First-principles data

formula	symmetry	case	functional	remark	mean transverse strain [%]
W3Se2Te4	P3m1	-1.6% uniaxial strain along [1-100]	r2SCAN+rVV10	-	0.268
Pb₅SnS₃Te₃	P3m1, no. 156	-2.4% uniaxial strain along [0001]	HSE06	-	0.809
HfTi₃Si₂C₆	P3m1, no. 156	+1.6% uniaxial strain along [11-20]	PBEsol	-	-0.485
MgHg4S5	P3m1	-2% uniaxial strain along [1-100]	r2SCAN	-	0.736
Cu2CdGeTe4	I-42m	+2% uniaxial strain along [001]	r2SCAN	-	-0.716
Cs₂InH₅	P4/mmm, no. 123	+2% uniaxial strain along [110]	HSE06	-	-0.578
tetragonal zircon BiVO4	I41/amd	+2.25% uniaxial strain along [001]	HSE06	-	-0.808
PX-phase PbTiO₃	-	-3.6% uniaxial strain along [001]	r2SCAN	-	1.789
Al₄Ni₃Ag	P-4m2, no. 115	+1.6% uniaxial strain along [001]	r2SCAN	-	-0.421
tetragonal Nb₄N₃	-	-1.5% uniaxial strain along [110]	r2SCAN	-	0.424
rutile VO2	P42/mnm	-1.2% uniaxial strain along [110]	r2SCAN	-	0.185
C₄H₅NO₄Se	P-1, no. 2	+0.8% uniaxial strain along [010]	rVV10	doubtful: a label or description may not fit the structure that was computed	-0.256
Ni₃Sn	P6₃/mmc, no. 194	+2% uniaxial strain along [11-20]	r2SCAN	-	-0.592
PdIn5	P4/mmm	-0.75% uniaxial strain along [110]	r2SCAN	-	0.273
Ba2AgAu4Sb3	P-4m2	+0.75% uniaxial strain along [110]	r2SCAN	-	-0.283
W2Mo2SeTe7	P3m1	+2% uniaxial strain along [1-100]	r2SCAN+rVV10	-	-0.388
Ag₃In	I4/mmm, no. 139	-1.6% uniaxial strain along [001]	r2SCAN	-	0.719
GdPd₂Si₂	I4/mmm, no. 139	-1.5% uniaxial strain along [001]	PBEsol	-	0.668
MoB	I41/amd	+2% uniaxial strain along [001]	r2SCAN	-	-0.472
CoPtSi	P4/nmm, no. 129	-0.75% uniaxial strain along [001]	r2SCAN	-	0.294
Co3Ni	I4/mmm	+2% uniaxial strain along [110]	r2SCAN	-	-0.569
Ag₂CuAlSe₄	I-4, no. 82	+1.2% uniaxial strain along [001]	r2SCAN	-	-0.509
TiTeSe₂	Pm, no. 6	+3.6% uniaxial strain along [100]	r2SCAN+D3(BJ)	-	-0.481
Ga₂TeSe₄	I4/m, no. 87	-1% uniaxial strain along [001]	HSE06	-	0.337
AlAgF₆	R-3, no. 148	-3% uniaxial strain along [0001]	r2SCAN	-	1.451
RuAl₂	I4/mmm, no. 139	+2% uniaxial strain along [110]	r2SCAN	-	-0.420
C40 VSi₂	P6₂22, no. 180	+2% uniaxial strain along [0001]	r2SCAN	-	-0.327
ordered GaAs₀.₄Sb₀.₆	I-4m2, no. 119	+2.4% uniaxial strain along [110]	HSE06	-	-0.680
Sc₃CoGa₃Ge₂	P-62m, no. 189	-1.5% uniaxial strain along [1-100]	r2SCAN	-	0.356
TiZnAl	P63/mmc	+1% uniaxial strain along [1-100]	r2SCAN	-	-0.233
epsilon-Fe2N-type W₂C	-	+0.8% uniaxial strain along [0001]	r2SCAN	-	-0.281
TiPdAu	I4mm, no. 107	-2% uniaxial strain along [110]	r2SCAN	-	0.550